gaseous RhCp(CO)2, name: dicarbonyl(cyclopentadienyl)rhodium | G0W0@ωB97X-D3(BJ)//ωB97X-D3(BJ) (remark: not checked against measurements) | BE of occupied level 7 (levels counted from the highest, degeneracies grouped) 13.5 eV | BE of occupied level 8 (levels counted from the highest, degeneracies grouped) 14.0 eV | BE of occupied level 9 (levels counted from the highest, degeneracies grouped) 14.4 eV | BE of occupied level 10 (levels counted from the highest, degeneracies grouped) 15.4 eV | BE of occupied level 11 (levels counted from the highest, degeneracies grouped) 15.7 eV | BE of occupied level 12 (levels counted from the highest, degeneracies grouped) 15.8 eV